Simulation summary

Calculations on Sb₈Te₃Se₂S₇ (space group Pm) with r2SCAN+rVV10 (remark: doubtful: it includes the strain energy of another functional's geometry) yield a ΔHf of -0.26 eV atom⁻¹. Calculations on TiNbN2 (space group I41/amd) with GGA-PBE yield a ΔHf of -1.38 eV atom⁻¹. Calculations on ordered Sn₀.₂₅Ge₀.₇₅O₂ (space group Pmmm) with GGA-PBEsol yield a ΔHf of -1.73 eV atom⁻¹. Calculations on Hf3Rh3SiGe2 (space group P-6) with GGA-PBE yield a ΔHf of -0.92 eV atom⁻¹.